Computed values

crystal, space group, system, functional, remark, result
α-diplatinum silicide, -, "substitutional bismuth on the platinum site (BiPt), 1 in 32", rev-vdW-DF2, -, density of states within about 0.4 eV of the Fermi energy 0.330 states/eV per atom
L10 IrV, -, "substitutional antimony on the iridium site (Sb_Ir), 1 in 16", r²SCAN, -, density of states within about 0.4 eV of the Fermi energy 0.887 states/eV per atom
MgTi2Zr3, "P4/mmm, tetragonal", "neutral vacancy on the titanium sublattice (VTi), 24-atom cell", HISS, -, density of states within about 0.4 eV of the Fermi energy 0.646 states/eV per atom
pentatungsten trisilicide, "C2/c, monoclinic", "substitutional cadmium on the tungsten site (CdW) (6-fold site), 1 in 20", GGA-PBEsol, -, density of states within about 0.4 eV of the Fermi energy 0.569 states/eV per atom
Cu4NiRh, "P4/mmm, tetragonal", -, mBEEF, -, density of states within about 0.4 eV of the Fermi energy 0.839 states/eV per atom
B2 CoAl, Pm-3m, "Cu substituting for Co, 1 in 16", HSE, -, density of states within about 0.4 eV of the Fermi energy 0.230 states/eV per atom
Al2ScSi2, "P-3m1, trigonal", "substitutional manganese on the scandium site (MnSc), 11.1% Mn", GGA-PBEsol, -, density of states within about 0.4 eV of the Fermi energy 0.337 states/eV per atom; degree of spin polarisation around E_F -3.71 %; net spin magnetic moment per cell 4.243 μ_B; maximum site-projected spin moment 3.773 μ_B
WC-type tantalum mononitride, -, "substitutional palladium on the tantalum site (PdTa), 5.56% Pd", GGA-PBEsol, -, density of states within about 0.4 eV of the Fermi energy 0.147 states/eV per atom
tetragonal iron disilicide, -, "substitutional molybdenum on the silicon site (MoSi), 1 in 16", rMS-RPBEl, -, density of states within about 0.4 eV of the Fermi energy 0.407 states/eV per atom
La2Ir3AgGa4, P-4m2, -, GGA-PBEsol, -, density of states within about 0.4 eV of the Fermi energy 0.692 states/eV per atom
Fe5B2Si, Fmmm, "Al substituting for Si, 1 in 4", GGA-PBEsol, -, density of states within about 0.4 eV of the Fermi energy 0.902 states/eV per atom; degree of spin polarisation around E_F -40.54 %; net spin magnetic moment per cell 31.24 μ_B; maximum site-projected spin moment 1.895 μ_B
C4Hf2MoN4Zr5, "Cm, monoclinic", far pair, HSE, -, density of states within about 0.4 eV of the Fermi energy 0.230 states/eV per atom
B2FeNi3, "C2, monoclinic", "substitutional zinc on the nickel site (ZnNi) (next to 4 B, 4 Fe and 7 Ni), 5.56% Zn", GGA-PBEsol, -, density of states within about 0.4 eV of the Fermi energy 0.687 states/eV per atom; degree of spin polarisation around E_F -24.84 %; net spin magnetic moment per cell 12.45 μ_B; maximum site-projected spin moment 1.873 μ_B
Cr5Sc, "C2/m, monoclinic", -, HSE, -, density of states within about 0.4 eV of the Fermi energy 0.660 states/eV per atom
L12 Cu3Pd, -, "substitutional indium on the palladium site (InPd), 1 in 8", HSEsol, doubtful, density of states within about 0.4 eV of the Fermi energy 0.185 states/eV per atom
BaGe3Mg4, "P4/mmm, tetragonal", "neutral germanium interstitial (Ge_i), 32-atom cell", r²SCAN, -, density of states within about 0.4 eV of the Fermi energy 0.185 states/eV per atom